First-principles data

| Crystal | Symmetry | Theory | Remark | top zone-centre optical mode [1/cm] |
|---|---|---|---|---|
| HfAl2F8 | C2/m | GGA-PBEsol | without LO-TO splitting | 617 |
| Pd$_{7}$PbP$_{2}$ | I4/mmm | GGA-PBEsol | without LO-TO splitting | 331 |
| MgHg4SSe4 | R3m | PET-OMat-S (machine-learned potential) | without LO-TO splitting | 277 |
| CaLuSeS | P4mm | SevenNet-0 (machine-learned potential) | without LO-TO splitting | 279 |
| Mg$_{2}$ZrVN$_{4}$ | P2/m | SevenNet-0 (machine-learned potential) | without LO-TO splitting | 590 |
| BaNbB$_{4}$ | P6/mmm | PET-OMat-S (machine-learned potential) | without LO-TO splitting | 711 |
| SrAg4Ge3 | P4/mmm | MACE-MPA-0 (machine-learned potential) | without LO-TO splitting | 207 |
| Zr$_{3}$Pt$_{2}$NiSi$_{3}$ | P3m1 | PET-OMat-S (machine-learned potential) | without LO-TO splitting | 300 |
| K3Mg2F7 | I4/mmm | PET-MAD-S 1.6 (machine-learned potential) | without LO-TO splitting | 493 |
| RuCo$_{2}$CuAl$_{4}$ | R$\bar{3}$m | MACE-MPA-0 (machine-learned potential) | without LO-TO splitting | 331 |
| Ba$_{4}$Mg$_{8}$SnBiAs$_{6}$ | I$\bar{4}$2m | PET-OMat-S (machine-learned potential) | without LO-TO splitting | 257 |
| Sc$_{2}$HfPd | P4/mmm | MACE-MPA-0 (machine-learned potential) | without LO-TO splitting | 200 |